We ran LDA on Li<sub>2</sub>MgSnSe<sub>2</sub>S<sub>2</sub> in Pc, #7 (remark: doubtful: it includes the strain energy of another functional's geometry) and found that its formation energy referenced to the Pc phases of Li<sub>2</sub>MgSnS<sub>4</sub> and Li<sub>2</sub>MgSnSe<sub>4</sub> is -1.393 meV/atom.